First-principles data

BaIn₂O₄ (barium indium oxide) [Fd3̄m] by r²SCAN → per-atom electron population of the occupied Ba(5p) states 5.8, centroid of the occupied Ba 5p PDOS (E_VBM = 0) -9.95 eV, per-atom electron population of the occupied In(5s) states 0.6, centroid of the occupied In 5s PDOS (E_VBM = 0) -4.21 eV, per-atom electron population of the occupied In(5p) states 0.8, centroid of the occupied In 5p PDOS (E_VBM = 0) -2.40 eV
Zr₄PdGe (zirconium palladium germanide) [P4/mcc] by r²SCAN → per-atom electron population of the occupied Ge(4p) states 3.0, barycentre of the filled part of the Ge 4p band referenced to the Fermi energy -3.02 eV
C5H9ErN2O8 [C2221] by r2SCAN+rVV10 → per-atom electron population of the occupied N(2p) states 4.1, centroid of the occupied N 2p PDOS (E_VBM = 0) -5.20 eV, per-atom electron population of the occupied H(1s) states 0.7, centroid of the occupied H 1s PDOS (E_VBM = 0) -5.92 eV, per-atom electron population of the occupied Er(5d) states 1.2, centroid of the occupied Er 5d PDOS (E_VBM = 0) -3.99 eV
CsCuBrCl [Cmcm] by r2SCAN+rVV10 → per-atom electron population of the occupied Cs(5p) states 6.0, centroid of the occupied Cs 5p PDOS (E_VBM = 0) -8.57 eV, per-atom electron population of the occupied Cu(3d) states 9.9, centroid of the occupied Cu 3d PDOS (E_VBM = 0) -0.91 eV, per-atom electron population of the occupied Br(4p) states 5.6, centroid of the occupied Br 4p PDOS (E_VBM = 0) -3.77 eV